DFT results

formula & symmetry & system & functional & remark & result \\
\hline
PdNi2Sn4 & R-3m & neutral Sn interstitial, 28-atom cell, from the pure elements & r2SCAN+rVV10 & doubtful & formation energy 1.50 eV \\
RaMn$_{2}$O$_{3}$ & C2/m, #12 & neutral vacant Mn site (Va$_{\mathrm{Mn}}$), pure-element reservoirs, 36-atom supercell & r2SCAN meta-GGA & - & formation energy 1.34 eV \\
MoP & - & thin (110)-oriented layer, t ≈ 8 Å, outermost P atoms replaced with As & HSE06 hybrid DFT & - & work function 4.45 eV \\
ZrGe & Pnma & - & r2SCAN meta-GGA & - & volume 18.8 Å³ per atom \\
Ti2NiAl & I4/mmm & (100) surface, 8.2 Å film & PET-OMat-S (machine-learned potential) & - & surface energy 1.70 J/m² \\
TaMo$_{3}$S$_{7}$Se & P3m1, #156 & substitutional P on the S site (P$_{\mathrm{S}}$) (site 3 of 7), 1 of 28 replaced & rVV10 & - & density of states within about 0.4 eV of the Fermi level 0.198 states/eV per atom \\
SrMg$_{4}$La & F-43m, #216 & neutral O interstitial defect (O$_{\mathrm{i}}$), pure-element reservoirs, 24-atom supercell & GGA-PBEsol & - & formation energy -4.79 eV \\
SrCa$_{3}$Zn & Cm, #8 & neutral Sr self-interstitial (Sr$_{\mathrm{i}}$), cell size N$_{atoms}$ = 30 & GGA-PBEsol & - & density of states within about 0.4 eV of the Fermi level 1.139 states/eV per atom \\